Simulation summary

With r2SCAN meta-GGA, we obtain for KAcCr₂O₈ (P3̄m1) a field gradient Vzz (K) of -1.49 ×10²¹ V/m², a field gradient's asymmetry (K) of 0.00, a quadrupole coupling size (K) of 2.17 MHz, a highest NQR line (K) of 1.09 MHz, a field gradient Vzz (Cr) of -0.95 ×10²¹ V/m² and a field gradient's asymmetry (Cr) of 0.00.

With r2SCAN meta-GGA, we obtain for TiTa₄B₆ (Cmmm) a nearest neighbours (B–B) of 1.74 Å, a nearest neighbours (Ta–B) of 2.36 Å and a nearest neighbours (Ti–B) of 2.42 Å.

Calculations on Zr₂NiBi (P2₁/m) with r2SCAN meta-GGA yield a formation energy of -0.41 eV per atom.

Calculations on TlGa(SeO₄)₂ (C2/m) with HSE06 hybrid DFT yield a theoretical least direct gap of 4.82 eV, a theoretical band gap with spin-orbit coupling of 4.52 eV and a theoretical least direct gap with spin-orbit coupling of 4.79 eV.